tetragonal Ti2ZnAl intermetallic (space group P4/mmm, No. 123), neutral Ti antisite on the Al site (TiAl), 32-atom cell, from the pure elements by DFT (PBEsol) => formation energy 1.0 eV
rhombohedral yttrium selenide Y3Se2 (space group R-3m, No. 166), (11-20) surface, 5.8 Å film by DFT (PBEsol) => surface energy 1.0 J/m²
ZnGePAs (space group I212121), Se substituting for P, 1 in 8 by hybrid DFT (HSE06) => calculated widest gap near the Fermi level 1.017 eV, calculated gap between filled and empty levels 0.000 eV
triclinic HfZrVTe2Se4 (space group P1, No. 1) by r²SCAN+D3(BJ)-ATM => net magnetic moment 0.1 μB per atom
hexagonal PdAu3Cu2In3 intermetallic (space group P-62m, No. 189), (10-10) surface, 6.6 Å film by r²SCAN+SOC => calculated band gap 0.0 eV
tetragonal iron boride Fe3B2 (space group P4/mbm, No. 127) by PET-OMat-S (machine-learned potential) (remark: without LO-TO splitting) => highest zone-center phonon frequency 671 cm⁻¹
tetragonal strontium gold zinc silicide SrAuZnSi2 (space group I-4m2, No. 119), (100) surface, 6.4 Å film by DFT (r2SCAN) => surface energy 1.0 J/m²
tetragonal magnesium acetylide (MgC2) (space group P42/mnm, No. 136), Cu atom occupying a Mg lattice site (CuMg), 1 in 16 by DFT-LDA => net spin moment of the cell 0.998 μB, largest spin moment on one atom 0.449 μB
orthorhombic Ti2VSi2Ge (space group Cmmm, No. 65), neutral vanadium antisite on the Ge site, 36-atom cell by r²SCAN+D3(BJ)-ATM+SOC => density of states within about 0.4 eV of the Fermi level 0.681 states/eV per atom
MgCu2Zn4 (space group I4/mmm), (100) surface, 9.5 Å film by hybrid DFT (HSE06) (remark: doubtful: it includes the strain energy of another functional's geometry) => surface energy 1.1 J/m²
monoclinic uranyl metaborate (UB2O6) (space group C2, No. 5), 2D slab, 2 layers by LDA+U+SOC => electron affinity 4.9 eV
trigonal tantalum niobium molybdenum carbide TaNbMo2C2 (space group P3m1, No. 156) by DFT (PBEsol) => density of states within about 0.4 eV of the Fermi level 0.379 states/eV per atom